Computed values

Q: What does r2SCAN give for a vacancy of Be next to interstitial H in wurtzite BeO in P63mc (charge -1)?
A: The q_Bader(Be) averaged over 2 atoms 2.8 Å from the defect center is 1.72 e and the q_Bader(Be) averaged over 2 atoms 2.9 Å from the defect center is 1.72 e.